DFT results

Sc6BiSb2Se3 in C2/m
functional: r2SCAN
remark: metallic, and in good metals electrons carry most of the heat
B/G ratio: 1.63
longitudinal wave speed cL: 4.88 km/s
sound velocity vT (shear mode): 2.84 km/s
average elastic wave velocity vm: 3.15 km/s
Debye temperature: 329 K
theoretical minimum κL: 0.72 W/m-K

Mg2HfRh5B2 in P4/mbm
functional: r2SCAN
ε2^inter(0.5 eV): 101
ε2^inter(0.75 eV): 41
ε2^inter(1 eV): 22
ε2^inter(1.25 eV): 18
ε2^inter(1.5 eV): 18
ε2^inter(2 eV): 19

CrPo2 in Pnnm
functional: r2SCAN+rVV10
Cr spin moment magnitude (with SOC): 3.57 Bohr magnetons

CrSCl in Pmmn
functional: HSE06
computed direct gap Eg^dir: 1.88 eV

TiCoIrAl in F-43m
functional: r2SCAN
V/N: 13.4 Å3/atom

tetragonal Rh2NiMn in I-4m2
functional: r2SCAN
first-neighbor distance r(Mn–Rh): 2.61 Å
first-neighbor distance r(Ni–Rh): 2.61 Å

tetragonal GaIn4Mg4 in I4/mmm
functional: r2SCAN
ε2^inter(3 eV): 5.2
ε2^inter(5 eV): 0.98

hexagonal CoTiC in P-62m
functional: r2SCAN
Ti 3d orbital occupancy per atom: 2.9
centre of gravity of the occupied Ti 3d states with respect to the Fermi energy: -3.16 eV
Co 3d orbital occupancy per atom: 7.7
centre of gravity of the occupied Co 3d states with respect to the Fermi energy: -2.71 eV
C 2p orbital occupancy per atom: 3.5
centre of gravity of the occupied C 2p states with respect to the Fermi energy: -4.68 eV

C13H18N2OS in Cc
functional: r2SCAN+rVV10
N 2p orbital occupancy per atom: 3.4
N 2p-band center vs. VBM (occupied states): -5.74 eV
S 3p orbital occupancy per atom: 4.4
S 3p-band center vs. VBM (occupied states): -1.50 eV

monoclinic SnLaF7 in P21
functional: r2SCAN
electron effective mass me* at 11° to [10−1]: 0.88 mₑ
electron m* (∥ b): 0.99 mₑ
electron effective mass me* at 6° to [101]: 1.1 mₑ

cubic MnY2Te4 in Fd-3m
functional: r2SCAN+rVV10
pressure coefficient of the band gap dE_g/dP: -47.4 meV/GPa
computed band-gap deformation potential dE_g/d ln V: 2.21 eV
computed derivative of the smallest direct gap with respect to ln V: 2.21 eV
d(log moment)/d(log volume): 0.08
bulk modulus −V(∂P/∂V): 46.6 GPa

orthorhombic Ga2IrLa5 in Pbam
functional: r2SCAN
density of electronic states at εF: 0.87 per eV per atom

orthorhombic In2MgSc in Cmcm
functional: r2SCAN
spectral extent of optical hyperbolicity: 0.00 eV
average interband contribution to Im(ε) in the 800–2500 nm range: 37

orthorhombic MgRbCs2H5 in Immm
functional: r2SCAN
electron m* (∥ a): 0.47 mₑ
electron m* (∥ b): 0.52 mₑ
electron effective mass along c: 0.86 mₑ

monoclinic NpTl3F7 in Cm
functional: HSE06
computed band gap: 4.08 eV

monoclinic SrZnSe2O6 in P21/c
functional: HSE06
computed band gap: 5.92 eV